formula; space group; functional; bulk modulus B [GPa]
orthorhombic ordered In0.25Ga0.25Al0.5As0.5Sb0.5; Fmm2, orthorhombic; PET-OMAD-S (machine-learned potential); 54